compound; case; method; remark; force on the Ga(OH) group directed back towards the surface at 82.23 fs [eV/Å]; force on the Ga(OH) group directed back towards the surface at 100.23 fs [eV/Å]; force on the Ga(OH) group directed back towards the surface at 121.23 fs [eV/Å]; force on the Ga(OH) group directed back towards the surface at 143.43 fs [eV/Å]; force on the Ga(OH) group directed back towards the surface at 172.35 fs [eV/Å]; force on the Ga(OH) group directed back towards the surface at 205.35 fs [eV/Å]
rearranged form of amorphous InGaZnO4 with OH; recoil ejection of Ga(OH) from the surface, kick along the outward normal to the group Ga(OH) as a whole, which has 3 Ga-O bonds to the surface and whose Ga lies 2.48 Å below the highest atom, 1.16 nm² cell at 0 K, one trajectory after a recoil of 16.61 eV; r2SCAN molecular dynamics; "may be off, as the trajectory didn't conserve energy well; a learned potential made the glass"; 2.46; 0.68; 1.95; 0.29; 1.12; 2.35